With r²SCAN, we obtain for Ba9Ge3N2 (P-3m1) a main component Vzz of the EFG tensor at N of -0.03 ×10²¹ V/m². Calculations on Ni2AgF6 (P42/mnm) with r2SCAN+U yield a main component Vzz of the EFG tensor at Ag of 25.8 ×10²¹ V/m², an asymmetry parameter of the electric field gradient at Ag of 0.23, a main component Vzz of the EFG tensor at Ni of -3.45 ×10²¹ V/m², an asymmetry parameter of the electric field gradient at Ni of 0.18, a Ni quadrupolar coupling constant CQ (absolute value) of 13.5 MHz and a frequency of the uppermost Ni NQR line of 6.80 MHz. With r²SCAN, we obtain for CaAgZnF6 (P42nm) a main component Vzz of the EFG tensor at Ag of 25.3 ×10²¹ V/m², an asymmetry parameter of the electric field gradient at Ag of 0.21, a main component Vzz of the EFG tensor at Ca of 2.91 ×10²¹ V/m², an asymmetry parameter of the electric field gradient at Ca of 0.99, a Ca quadrupolar coupling constant CQ (absolute value) of 2.87 MHz and a frequency of the uppermost Ca NQR line of 0.550 MHz. With r²SCAN, we obtain for Zn2Pt2Ti (C2/m) a main component Vzz of the EFG tensor at Ti of 6.33 ×10²¹ V/m², an asymmetry parameter of the electric field gradient at Ti of 0.04, a Ti quadrupolar coupling constant CQ (absolute value) of 37.8 MHz, a frequency of the uppermost Ti NQR line of 8.10 MHz, a main component Vzz of the EFG tensor at Zn of -2.54 ×10²¹ V/m² and an asymmetry parameter of the electric field gradient at Zn of 0.08.